Calculated properties

Calculations on a surface Mo atom (bonded to 10 Mo, and to Hf of the adsorbate; 0.1 Å below the adsorbate-free surface's top heavy atom) beside intact adsorbed HfF4 on bare Mo(110) slab (coverage 0.89 per nm²) with RPBE ΔSCF on r²SCAN+rVV10 geometries (remark: its lab check passed, but had no case like this) yield a core-level Mo 3d5/2 binding energy (from the Fermi level, calibrated to one measured line) of 227.40 eV and a core-level Mo 3d5/2 binding-energy shift (relative to the substrate's own line) of -0.50 eV.
With r²SCAN-D4//rev-vdW-DF2, we obtain for solid Ga(C5H13N3)H3 (C5H13N3 has SMILES CN(C)C(=N)N(C)C) (molecular crystal, space group P21/c, 4 formula units per primitive cell) (remark: the same calculation in rev-vdW-DF2 missed its lab check on differences between like compounds) a static sublimation energy (no vibrations) of 105.0 kJ/mol, a sublimation enthalpy at 298 K (estimated as the static energy minus 2RT) of 100.1 kJ/mol and a D4 dispersion part of the static sublimation energy of 43.2 kJ/mol.
With r²SCAN+rVV10, we obtain for the etch step (*O)2SiF2 + Cl2(g) → (*O)SiClF2 + *OCl (Cl2 breaking the Si-O back bond) on α-quartz SiO2(0001) with 9.7 geminal silanols per nm² (1.44 nm² cell) (remark: a ligand bridges two atoms, which the equation doesn't show) a change in the cell's outward dipole (with the products adsorbed, from the surface before the step) of 0.05 e Å.
Calculations on S substituting for one Ru atom at a depth of 2.2 Å in Ru/Si-terminated RuSi(110) (CsCl structure) with rev-vdW-DF2 (remark: this method missed its lab check on pure metals; metastable, as the impurity lies over 1 eV lower away from the site) yield a substitution energy (S taken from gaseous H2S minus H2, Ru returned to solid Ru) of 3.59 eV and a segregation energy (from the like site 4.2 Å deep, negative if this site is favored) of -0.32 eV.
Calculations on a C atom (bonded to 2 H, C and Al, and to Ru of the surface; one of 2 alike) of intact adsorbed AlEt3 on bare Ru(0001) (coverage 0.99 per nm²) with PBEsol ΔSCF on r²SCAN+rVV10 geometries (remark: its lab check passed, but had no case like this; partly dissociated, with a bond stretched by over 18%) yield a core-level C 1s binding energy (from the Fermi level, calibrated to one measured line) of 284.09 eV.
Calculations on wz-Al₀.₆₇Sc₀.₃₃N with a cation-site La concentration of 16.7% (stress-free, one quasi-random Al24Sc16La8N48 cell, single domain) with r²SCAN+rVV10 (remark: not checked against measurements) yield an elastic constant C11 of 207 GPa, an elastic constant C12 of 125 GPa, an elastic constant C13 of 115 GPa, an elastic constant C33 of 198 GPa and an elastic constant C44 of 71 GPa.
Calculations on the gas-phase WF₆···AlI₃ adduct formed prior to ligand exchange to WF₅I and AlFI₂ (singlet) with r²SCAN-D4//ωB97X-D3(BJ) (remark: not checked against measurements) yield an enthalpy at 298 K relative to the separated reactants of -26.4 kJ/mol.
With LAK on r²SCAN geometries, we obtain for an In atom (bonded to 5 O at 2.10 to 2.20 Å) in amorphous indium gallium zinc oxide with an atomic ratio of In:Ga:Zn = 3:1:1 (defect-free, quenched sample 3) (remark: such values missed their lab check, which had only other elements; a learned potential made the glass) a quadrupole coupling C_Q of ¹¹⁵In of 330 MHz.